amorphous SiO$_2$ surface bearing 4.1 OH groups per nm², reaction [C2H2N3]* + MoCl5 → Cl* + [C2H2N3]MoCl4 at a full inhibitor layer of 1,2,4-triazole (bound by triazole + OH* → C2H2N3* + H2O; 3.4 per nm²), supercell area of 1.45 nm² | r2SCAN+rVV10 (remark: not checked against measurements; one patch of a glass that a learned potential made; the slab has a lower form) | E$_{TS}$ relative to the separated reactants: -0.18 eV | activation energy from the adsorbed state: 1.33 eV | E(adsorbed products) − E(separated reactants): -0.52 eV | net reaction energy with reactants and products at infinite separation: 0.29 eV